First-principles data

compound, space group, system, functional, remark, result, experimental value
AuBi, -, "(001) surface slab, around 12 angstroms thick, outermost gold swapped out for silver", HSE06, -, computed band gap 0.00 eV, -
tetragonal Y4Ga2O (100), I4/mmm, film thickness 4.5 Å, PBEsol, "doubtful: the cells may differ in a second way, such as a distortion that only some of them made, so their differences needn't come from the stated change", surface energy 1.10 J/m², -
VRh3Ga2, P4/mmm, "(110) surface, 8.0 Å film", vdW-DF3-opt2, -, density of states within about 0.2 eV of the Fermi level 0.660 states/eV per atom, -
tetragonal Ca2Ir3ZnGa4, P-4m2, "neutral carbon interstitial, 30-atom supercell, elemental reference states", PBEsol, -, defect formation energy 1.61 eV, -
ZrAuZn2, F-43m, "(110) surface, 4.5 Å film", r2SCAN, -, mean distance to the nearest neighbour 2.768 Å; distance between the film's outermost nuclei 3.115 Å; shortest distance between two atoms 2.738 Å, -
cubic Sr6TiO8, Fm-3m, -, PBEsol, doubtful: two programs disagree under PBEsol, mean electron mass 1.07 electron masses, -
NbW4Mo, C2/m, "(100) surface, 3.9 Å film", SG4, doubtful: it includes the strain energy of another functional's geometry, surface energy 3.76 J/m², -
hexagonal Sc3PtZn3Si2, P-62m, -, PBEsol, -, energy of formation -0.79 eV per atom, -
orthorhombic Sc5ZrRu6 (001), Immm, film thickness 6.7 Å, PET-OMAD-S (machine-learned potential), -, surface energy 2.06 J/m², -
monoclinic Cu2CdSnSeTe3, Cm, "phosphorus dopant on a tellurium site (site 2 of 2), 16.7% P doping", TASK, -, computed widest gap near the Fermi level 0.386 eV; computed gap between filled and empty levels 0.000 eV, -
rhombohedral Sc4Zn3Al (11-20), R-3m, film thickness 4.7 Å, PET-OMAD-S (machine-learned potential), -, surface energy 1.36 J/m², -
tetragonal CsFe2P2, I4/mmm, -, HSE06, -, computed band gap 0.00 eV, -
tetragonal Li4SSe (101), P4/mmm, film thickness 13.4 Å, HSE06, -, electron affinity 1.02 eV, -
HfPtGe, Pnma, "neutral H interstitial, 24-atom cell", SCAN+rVV10, -, computed gap between filled and empty levels 0.000 eV, -
Cs2HgSnTe4, I-42m, "Au substituting for Hg, 1 in 4", r2SCAN+D3(BJ), -, net spin moment of the cell 1 μB; largest spin moment on one atom 0.173 μB, -
cubic Sr3Pt4Zn4, I-43m, -, SevenNet-0 (machine-learned potential), -, energy of formation -0.67 eV per atom, -
VNi5, Cmmm, "(100) surface, 3.5 Å film", HSE06, -, work function 4.77 eV, -
monoclinic CaOCl, C2/m, "two-dimensional structure, 2-layer slab", vdW-DF-C09, doubtful, mean electron mass 0.86 electron masses, -
tetragonal Au3SnSb2, I4/mmm, "gallium dopant on a tin site, 1 of 5 replaced", PBEsol, -, density of states within about 0.4 eV of the Fermi level 0.444 states/eV per atom, -
YInO3, P63cm, "W substituting for In, 1 in 6", HSE06, -, lattice constant a 6.270 Å; lattice constant c 12.21 Å; mean distance from the doped site to its 5 nearest neighbours 1.951 Å; change in volume per atom -0.913 %, -
monoclinic Fe4Pt3Ni, C2/m, -, HSE06, "doubtful: the cells may be in different spin or electronic states, so their differences needn't come from the stated change", density of states within about 0.4 eV of the Fermi level 0.357 states/eV per atom; spin polarisation near the Fermi level -48.27 %; largest spin moment on one atom 3.478 μB, -
Ir2BiSbSe2, P21, -, r2SCAN, -, onset of strong absorption (10 per μm) 1.616 eV; reflectance at 589 nm 52.22 %; refractive index at 589 nm 5.349; extinction coefficient at 589 nm 2.114; refractive index at 193 nm 1.716; extinction coefficient at 193 nm 2.457, -
rock-salt HfC, Fm-3m, "F substituting for C, 1 in 16", r2SCAN+SOC, -, density of states within about 0.4 eV of the Fermi level 0.181 states/eV per atom, -
BaYCuSe3, P21/m, -, MS-PBEl, -, computed smallest direct gap 0.894 eV, -
Ni2Sn3, P63/mmc, "(0001) surface, 12.4 Å film", HSE06, doubtful, work function 3.92 eV, -
rock salt CdS, Fm-3m, -, HSE06, -, computed band gap 1.23 eV, CdS (phase not stated): band gap = 2.4 eV (bulk macrocrystals)
orthorhombic BaSr3Sn2O8, Amm2, -, rigid-ion Morse (force field), -, bulk modulus 107 GPa, -
Cu2CdGeSe2Te2, Fmm2, "Br substituting for Te, 1 in 8", r2SCAN, -, density of states within about 0.4 eV of the Fermi level 0.301 states/eV per atom, -
rhombohedral RuIrNi2Al4 (11-20), R-3m, film thickness 6.2 Å, r2SCAN, -, density of states within about 0.2 eV of the Fermi level 0.446 states/eV per atom, -
Li2PtAl, F-43m, "(110) surface, 6.4 Å film", r2SCAN, -, work function 3.80 eV, -
Nb4CrN5, I4/m, "(100) surface, 13.7 Å film", r2SCAN, doubtful, surface energy 1.59 J/m², -
Ta5Mo, P4/mmm, "neutral O interstitial, 24-atom cell", r2SCAN, -, largest shift of a host atom 0.300 Å, -